DFT results

SiO2/GaN(1-100) interface with a nearby nitrogen vacancy, interface 2, 1.8 Å into GaN, 4×Ga coordination; HISS (remark: one site in one model; the defect moves or rebonds away from this site; a charge may be bound only by the small cell; the same calculation in HSE06 missed its lab check); (+2/+1) charge transition level above the VBM of GaN: 0.72 eV
an N vacancy near the interface of Al2O3 on GaN(0001), 1.5 Å into the GaN from interface 1, the Ga face, (0001), of GaN against Al2O3; hybrid DFT (HSE06) (remark: one site in one model; one charge is only metastable; this method missed its lab check); (-1/-2) charge transition level above the VBM of GaN: 4.12 eV; (-1/-3) charge transition level above the VBM of GaN: 4.09 eV; (-2/-3) charge transition level above the VBM of GaN: 4.05 eV
an N vacancy near the interface of Si3N4 on the polar faces of GaN, 1.5 Å into the amorphous Si3N4 from interface 1, the Ga face, (0001), of GaN against Si3N4, at a site bonded to 1 Ga + 2 Si; HISS (remark: one site in one model; the defect moves or rebonds away from this site; the same calculation in HSE06 missed its lab check); (+1/-1) charge transition level above the VBM of GaN: 2.72 eV
N vacancy near the pseudomorphic Al0.25Ga0.75N/GaN(0001) interface, 1.6 Å into the Al0.25Ga0.75N from interface 2, the N face, (000-1), of GaN against Al0.25Ga0.75N, at a site bonded to 1 Al + 3 Ga; DFT (r2SCAN) (remark: one site in one model; one charge is only metastable; the same calculation in HSE06 missed its lab check); (+3/+2) charge transition level above the VBM of GaN: -0.10 eV; (+3/+1) charge transition level above the VBM of GaN: -0.11 eV; (+2/+1) charge transition level above the VBM of GaN: -0.13 eV; (+1/0) charge transition level above the VBM of GaN: 2.47 eV; (0/-1) charge transition level above the VBM of GaN: 2.72 eV